{"compound": "Ni3Co4Al", "space_group": "P4/mmm", "method": "PBEsol", "mean density of states in a window of roughly ±0.4 eV centred on E_F [states/eV per atom]": 1.168, "spin polarization P close to the Fermi level [%]": -60.07, "highest spin moment of any atom [Bohr magnetons]": 1.520, "magnetocrystalline anisotropy energy (positive for an easy axis) [meV atom⁻¹]": 0.105, "magnetocrystalline anisotropy energy density (positive for an easy axis) [MJ/m³]": 1.581, "orbital magnetic moment μ_L of the most magnetic species [Bohr magnetons]": 0.080}
{"compound": "intermetallic Ti₃In", "space_group": "Fm3̄m", "system": "Nᵢ (q = 0), 32-atom supercell", "method": "HSE06", "mean density of states in a window of roughly ±0.4 eV centred on E_F [states/eV per atom]": 0.530, "spin polarization P close to the Fermi level [%]": -22.12, "highest spin moment of any atom [Bohr magnetons]": 1.701}
{"compound": "RuNi6Zn", "space_group": "P4/mmm", "method": "SCAN+rVV10", "mean density of states in a window of roughly ±0.4 eV centred on E_F [states/eV per atom]": 1.275}
{"compound": "Pt₃TeS₂Se₃", "space_group": "P3m1", "system": "V_S (q = 0) (site 1 of 2), 36-atom supercell", "method": "r2SCAN", "mean density of states in a window of roughly ±0.4 eV centred on E_F [states/eV per atom]": 0.271}
{"compound": "Ca₂NiAgC (calcium nickel silver carbide)", "space_group": "P4/mmm", "system": "C_Ni (q = 0), 30-atom supercell", "method": "r2SCAN", "mean density of states in a window of roughly ±0.4 eV centred on E_F [states/eV per atom]": 0.399}
{"compound": "A15 tungsten", "system": "Ni_W (12-fold site), 1/32 substitution", "method": "MS2", "mean density of states in a window of roughly ±0.4 eV centred on E_F [states/eV per atom]": 0.469}
{"compound": "intermetallic Rh₅PtAl₆", "space_group": "Cmmm", "method": "LDA", "mean density of states in a window of roughly ±0.4 eV centred on E_F [states/eV per atom]": 0.327}
{"compound": "Co₂VSi₂ (cobalt vanadium silicide)", "space_group": "I4/mmm", "method": "r²SCAN+rVV10", "mean density of states in a window of roughly ±0.4 eV centred on E_F [states/eV per atom]": 0.690}
{"compound": "Sc₄Ir₇Ge₆ (scandium iridium germanide)", "space_group": "Im3̄m", "system": "W_Sc, 1/8 substitution", "method": "HSE06", "mean density of states in a window of roughly ±0.4 eV centred on E_F [states/eV per atom]": 0.312}
{"compound": "intermetallic Sc₈FeCu₂", "space_group": "C2/m", "system": "Fe_Cu (q = 0), 33-atom supercell", "method": "HSE06", "mean density of states in a window of roughly ±0.4 eV centred on E_F [states/eV per atom]": 0.545}
{"compound": "Hf₂Zr₃C₂N₃", "space_group": "Cm", "system": "V_C (q = 0) (next to 6 Zr), 30-atom supercell", "method": "PBEsol", "mean density of states in a window of roughly ±0.4 eV centred on E_F [states/eV per atom]": 0.283}
{"compound": "intermetallic Fe₅CoPd₂Ni₂", "space_group": "P4/mmm", "method": "r2SCAN", "mean density of states in a window of roughly ±0.4 eV centred on E_F [states/eV per atom]": 0.696, "spin polarization P close to the Fermi level [%]": -62.12, "Voigt–Reuss–Hill shear modulus [GPa]": 79.34, "E_Hill [GPa]": 208.1, "elastic constant C11 [GPa]": 301.8, "elastic constant C12 [GPa]": 84.90}
{"compound": "intermetallic Ru₂CoCu", "space_group": "P6̄m2", "method": "r2SCAN", "mean density of states in a window of roughly ±0.4 eV centred on E_F [states/eV per atom]": 0.973, "spin polarization P close to the Fermi level [%]": 13.73, "highest spin moment of any atom [Bohr magnetons]": 1.724}
{"compound": "HfZrCN", "space_group": "I4̄m2", "system": "V_Hf (q = 0) (next to 4 C and 2 N), 32-atom supercell", "method": "GAM", "mean density of states in a window of roughly ±0.4 eV centred on E_F [states/eV per atom]": 0.246}
{"compound": "Pd3Se4", "space_group": "R-3m", "system": "neutral Se-on-Pd antisite (next to 6 Se), 28-atom cell", "method": "rMS-RPBEl", "mean density of states in a window of roughly ±0.4 eV centred on E_F [states/eV per atom]": 0.412}
{"compound": "intermetallic LaIrZn", "space_group": "Pnma", "method": "r²SCAN+SOC", "mean density of states in a window of roughly ±0.4 eV centred on E_F [states/eV per atom]": 0.503}
{"compound": "intermetallic Nb₁₄WZn", "space_group": "P4/mmm", "system": "V_Nb (q = 0) (site 4 of 5), 32-atom supercell", "method": "PBEsol", "mean density of states in a window of roughly ±0.4 eV centred on E_F [states/eV per atom]": 1.091}
{"compound": "PtTe (platinum telluride)", "space_group": "R3̄m", "method": "r²SCAN-L", "mean density of states in a window of roughly ±0.4 eV centred on E_F [states/eV per atom]": 0.464}
{"compound": "MnRhP (manganese rhodium phosphide)", "space_group": "P31m", "system": "Ru_Rh, 1/9 substitution", "method": "mBEEF", "mean density of states in a window of roughly ±0.4 eV centred on E_F [states/eV per atom]": 0.422, "spin polarization P close to the Fermi level [%]": -49.03, "total magnetic moment per cell [Bohr magnetons]": 29.64, "highest spin moment of any atom [Bohr magnetons]": 3.626}
{"compound": "Ti3Bi", "space_group": "C2", "method": "HSE06", "mean density of states in a window of roughly ±0.4 eV centred on E_F [states/eV per atom]": 0.614}
{"compound": "Nb₂TiSiC₄", "space_group": "P3m1", "system": "vanadium incorporated on the Nb sublattice (site 2 of 2), 1/8 substitution", "method": "r2SCAN", "mean density of states in a window of roughly ±0.4 eV centred on E_F [states/eV per atom]": 0.382}
{"compound": "CaCu₃S₃ (calcium copper sulfide)", "space_group": "R3̄", "method": "LDA", "mean density of states in a window of roughly ±0.4 eV centred on E_F [states/eV per atom]": 0.620}
{"compound": "cubic Laves phase NbCr₂", "system": "Pt_Nb, 1/8 substitution", "method": "SG4", "mean density of states in a window of roughly ±0.4 eV centred on E_F [states/eV per atom]": 1.072}
{"compound": "Sc2BiS", "space_group": "R-3m", "method": "HISS", "mean density of states in a window of roughly ±0.4 eV centred on E_F [states/eV per atom]": 0.367}
{"compound": "Ti₃AlO (titanium aluminum oxide)", "space_group": "Cmcm", "system": "Al_Ti (q = 0) (15-fold site), 30-atom supercell", "method": "r2SCAN", "mean density of states in a window of roughly ±0.4 eV centred on E_F [states/eV per atom]": 0.572}
{"compound": "intermetallic MoNiCuAl", "space_group": "P4mm", "method": "TPSS", "mean density of states in a window of roughly ±0.4 eV centred on E_F [states/eV per atom]": 0.558}
{"compound": "intermetallic ScZnIn₂", "space_group": "Cmcm", "system": "V_In (q = 0), 32-atom supercell", "method": "PBEsol", "mean density of states in a window of roughly ±0.4 eV centred on E_F [states/eV per atom]": 0.496}
{"compound": "RuIrO₄ (ruthenium iridium oxide)", "space_group": "Cmmm", "method": "LAK", "mean density of states in a window of roughly ±0.4 eV centred on E_F [states/eV per atom]": 0.444}
{"compound": "BaLaMn₂S₅ (barium lanthanum manganese sulfide)", "space_group": "P4/mmm", "method": "PBEsol", "remark": "not the ground state", "mean density of states in a window of roughly ±0.4 eV centred on E_F [states/eV per atom]": 0.351, "spin polarization P close to the Fermi level [%]": -10.74, "highest spin moment of any atom [Bohr magnetons]": 3.629}
{"compound": "delta-titanium nitride", "method": "HSE06", "mean density of states in a window of roughly ±0.4 eV centred on E_F [states/eV per atom]": 0.318}
{"compound": "Co₂HfSi₂ (cobalt hafnium silicide)", "space_group": "I4/mmm", "system": "In_Hf, 1/5 substitution", "method": "HSE12s", "mean density of states in a window of roughly ±0.4 eV centred on E_F [states/eV per atom]": 0.263}
{"compound": "D019 Ti₃Sn", "system": "Ta_Sn, 1/6 substitution", "method": "rMS-RPBEl", "mean density of states in a window of roughly ±0.4 eV centred on E_F [states/eV per atom]": 1.142}